Simulation summary

r²SCAN+D3(BJ) predicts that MgTi2Pt3 in P4/mmm has a DOS within ~0.2 eV of EF of 0.771 states/eV per atom.